First-principles data

When Zr2IClBr4 [Cm] (Cm-ordered, unlike-pair fraction 67%) is calculated with rMS-RPBEl (remark: doubtful: it includes the strain energy of another functional's geometry), the formation enthalpy is -1.37 eV/atom.
We ran HSE06 on Au4B4TeSSe6 [P1] and found that its formation enthalpy is -0.01 eV/atom.